Computed values

| compound | symmetry | system | functional | remark | E_form [eV atom⁻¹] |
|---|---|---|---|---|---|
| Zr₆Al₂P | #189 | - | PET-OMat-S (machine-learned potential) | - | -0.61 |
| Na₆MgSn₂ | #12 | - | r²SCAN | - | -0.20 |
| CoPtCu | I4mm | - | DFT-LDA | doubtful: it includes the strain energy of another functional's geometry | 0.03 |
| LaIrIn₄ | #51 | - | GGA-PBEsol | - | -0.44 |
| Mo3S3SeTe2 | Cm | sheet, 1 layer | r2SCAN+rVV10 | doubtful: it includes the strain energy of another functional's geometry | -0.65 |
| Pb₅SSe₃Te | #8 | - | mBEEF | doubtful: it includes the strain energy of another functional's geometry | -0.50 |
| CuRuBr6 | C2/m | - | DFT-LDA | doubtful: it includes the strain energy of another functional's geometry | -0.52 |
| Ti₂CdAu | #11 | - | DFT-LDA | doubtful: it includes the strain energy of another functional's geometry | -0.25 |
| Ti2Co3Si | P63/mmc | - | GGA-PBEsol | - | -0.67 |
| Sr₂AuAl | #160 | - | r²SCAN | - | -0.52 |
| Mg₂Rh | #189 | - | HSE | doubtful: it includes the strain energy of another functional's geometry | -0.48 |
| TaNbO₅ | #8 | - | MS2 | - | -2.65 |